Computed values

Formula  Space group  Theory  Result
FeIrP  F-43m  DFT (r2SCAN)  3d-projected electron count per Fe site in the occupied bands 6.8; E_F-referenced center of mass of the occupied Fe 3d partial DOS -2.32 eV; 5d-projected electron count per Ir site in the occupied bands 8.0; E_F-referenced center of mass of the occupied Ir 5d partial DOS -3.69 eV; 3p-projected electron count per P site in the occupied bands 3.6; E_F-referenced center of mass of the occupied P 3p partial DOS -6.21 eV
Li2Tl(CO3)(PO4)  P2_1/m  DFT (r2SCAN)  electron DOS effective mass 0.79 m_e; effective conduction band density of states (300 K) 1.8e+19 per cm³; energy separation between the two lowest conduction bands 0.61 eV; hole eff. mass 11 m_e; m_dh* 11 m_e; N_v at 300 K 9.5e+20 per cm³
BaIrAl  Pnma  DFT (r2SCAN)  DOS(E_F) 0.48 per eV per atom
FeCm3O6  Cmc2_1  r2SCAN+U  principal component of the electric field gradient at the iron site -4.75 ×10²¹ V/m²; quadrupole asymmetry parameter for iron 0.16
Y2RuAl  P4/mmm  DFT (r2SCAN)  4d-projected electron count per Y site in the occupied bands 2.1; E_F-referenced center of mass of the occupied Y 4d partial DOS -1.88 eV; 4d-projected electron count per Ru site in the occupied bands 7.4; E_F-referenced center of mass of the occupied Ru 4d partial DOS -1.72 eV; 3p-projected electron count per Al site in the occupied bands 2.2; E_F-referenced center of mass of the occupied Al 3p partial DOS -1.85 eV
Sr2In  Cmcm  DFT (r2SCAN)  average net Bader charge per In atom -1.74 e
Ti3NbRh2  P4/mmm  DFT (r2SCAN)  principal component of the electric field gradient at the niobium site 9.31 ×10²¹ V/m²; quadrupole asymmetry parameter for niobium 0.00; absolute value of eQV_zz/h at the niobium nucleus 72.0 MHz; highest-frequency Nb NQR line 12.0 MHz; principal component of the electric field gradient at the rhodium site -6.28 ×10²¹ V/m²; quadrupole asymmetry parameter for rhodium 0.00
C7H14ClN10O6Sm  P-1  r2SCAN+rVV10  electron effective mass 16.00 m_e
CsAlCl4  Pnma  r2SCAN + SOC  spin splitting ΔE_VB 0.00 meV; valence-band spin-splitting coefficient α 0.00 eV Å; spin splitting of the conduction band 0.00 meV; linear spin-splitting coefficient of the conduction band 0.00 eV Å
NdMgNi4H7  F-43m  DFT (r2SCAN)  ratio of bulk to shear moduli (K/G) 3.42; longitudinal acoustic velocity 5.14 km s⁻¹; transverse speed of sound 2.36 km s⁻¹; average sound speed v_avg 2.66 km s⁻¹; Debye temp. 387 K; amorphous limit of the lattice thermal conductivity 1.3 W/m·K
Zn2InGaO5  Cm  DFT (r2SCAN)  bulk modulus 158 GPa
C13H12HgN8  P-1  r2SCAN+rVV10 shifted to the HSE06 gap  zero-frequency electronic refractive index 1.98; high-frequency dielectric constant 3.94; refractive index at 589 nm 2.12; birefringence in the long-wavelength limit 0.654; 589 nm birefringence 0.814; Abbe number 7.3
LaSc3Ag4  P4/mmm  DFT (r2SCAN)  stiffness coefficient c11 116 GPa; stiffness coefficient c12 45.3 GPa; stiffness coefficient c13 64.3 GPa; stiffness coefficient c33 106 GPa; stiffness coefficient c44 24.9 GPa; stiffness coefficient c66 18.6 GPa
V2CrGe6  C222  DFT (r2SCAN)  formation energy -0.03 eV/atom
Ti5BBi3  P6_3/mcm  DFT (r2SCAN)  imaginary part of the dielectric constant due to interband transitions at 0.5 eV 75; imaginary part of the dielectric constant due to interband transitions at 0.75 eV 42; imaginary part of the dielectric constant due to interband transitions at 1 eV 31; imaginary part of the dielectric constant due to interband transitions at 1.25 eV 29; imaginary part of the dielectric constant due to interband transitions at 1.5 eV 25; imaginary part of the dielectric constant due to interband transitions at 2 eV 21
CuMgRhO4  Imma  r2SCAN+U  resistivity–mean free path product along the worst axis 82.3 ×10⁻¹⁶ Ω m²; spin polarization of the current 100 %
ordered Mg0.2Cd0.8Te  R3m  r2SCAN+rVV10  electron mass m* in the basal (ab) plane 0.12 m_e; electron effective mass along [001] 0.13 m_e
Nd2SiO4Se  Pbcm  DFT (r2SCAN)  principal component of the electric field gradient at the silicon site 2.15 ×10²¹ V/m²; quadrupole asymmetry parameter for silicon 0.13; principal component of the electric field gradient at the selenium site 3.32 ×10²¹ V/m²; quadrupole asymmetry parameter for selenium 0.45
PaOSeI  R3m  hybrid DFT (HSE06)  calculated minimum direct band gap 1.69 eV; calculated fundamental gap including spin–orbit effects 1.08 eV; calculated E_g^dir (with SOC) 1.24 eV
SrEu(CN2)I2  Cm  DFT (r2SCAN)  principal component of the electric field gradient at the strontium site 3.09 ×10²¹ V/m²; quadrupole asymmetry parameter for strontium 0.90; absolute value of eQV_zz/h at the strontium nucleus 22.8 MHz; highest-frequency Sr NQR line 3.53 MHz; principal component of the electric field gradient at the europium site 7.84 ×10²¹ V/m²; quadrupole asymmetry parameter for europium 0.72
YTiGe  P4/nmm  DFT (r2SCAN)  average Bader volume of Y 17.4 Å³; average Bader volume of Ti 14.6 Å³; average Bader volume of Ge 31.3 Å³
Mg3In2Sn  Cmmm  DFT (r2SCAN)  volume 23.3 A^3/atom
Mg7Al  I4/mmm  DFT (r2SCAN)  average net Bader charge per Mg atom 0.56 e; average net Bader charge per Al atom -3.94 e
CuNi3Pd2Te8  R3m  DFT (r2SCAN)  electronic density of states N(E_F) with SO coupling 0.56 per eV per atom